reaction Mo(CH2CHCH2)Cp(CO)2* → MoCp(CO)2* + CH2CHCH2* on Mo(110) precovered with 4.6 NH per nm², 1.75 nm² cell
functional: r²SCAN+rVV10//rev-vdW-DF2
remark: the same calculation in rev-vdW-DF2 missed its lab check on clean surfaces' barriers; the barrier may be too high, as the path starts above the reactants' lowest state; the saddle has no imaginary mode on a rigid slab; the clean surface's value is doubtful
TS energy shift, covered minus clean surface, gas-referenced: 0.88 eV